DFT results

r²SCAN gives an O atom (bonded to 2 In, 1 Ga and 1 Zn; to 2 In and 1 Zn without the defect; 3.85 Å from the defect) at an O vacancy with one H 4.2 Å away (charge -1; as H on metal; the missing O was bonded to 2 In and 2 Ga; the metals nearest to the vacant site are In at 1.6 Å, Zn at 1.8 Å, Ga at 1.9 Å, Ga at 3.1 Å and Ga at 3.6 Å) in a-InGaZnO (In:Ga:Zn = 2:3:1) (remark: such values missed their lab check; a learned potential made the glass; it may ionize in a larger cell; metals trap two of the electrons, and in HSE06 such forms are almost never as stable as charge +1) a ¹⁷O quadrupole coupling C_Q (eQV_zz/h) of -1.45 MHz and an electric-field-gradient (EFG) asymmetry η of 0.77.
rev-vdW-DF2 predicts that the band of the symmetric Mo-O stretch of O bonded to three Mo (one mode per cell) at the reacting site after the step OH* → O* + H* (earlier: OH is adsorbed alone) on bare (110)-oriented Mo (cell covering 1.1 square nanometres) (remark: not checked against measurements; the product may have lower forms) has a per-cell infrared absorption intensity for light polarized normal to the surface of 4.0 km/mol.